Calculated properties

When an N vacancy in a stack of amorphous HfO2 between TiN(111) electrodes with 5.2 more O per nm² (1.1 Å inside the electrode from interface 1, at a site bonded to 6 Ti, 8.6×10¹³ per cm²) is calculated with GGA-PBEsol (remark: one site in one model; includes a wider rearrangement of the stack; the oxide holds a little charge at the Fermi level; only its sign was checked against measurements), the Δφbn (positive if EWF rises) is -0.01 eV.
We ran r²SCAN on a TiN(111)/orthorhombic Hf0.5Zr0.5O2/TiN(111) heterostructure with one O atom replaced by N (site coordinated to 3 Ti and 1 Zr, 1.1 Å from the electrode's surface plane at interface 1, 6.3×10¹³ cm⁻²) (remark: one site in one model; the oxide holds a little charge at the Fermi level; only its sign was checked against measurements) and found that its Δφbn (positive if EWF rises) is -0.01 eV.
We ran HSE on O on N's site in a stack of monoclinic ZrO2(010) between TiN(001) electrodes with 5.5 more O per nm² (at a depth of 4.3 Å into the electrode from interface 1, bonded to 6 Ti, 9.2×10¹³ cm⁻²) (remark: one site in one model; only its sign was checked against measurements) and found that its Δφbn (positive if EWF rises) is -0.02 eV.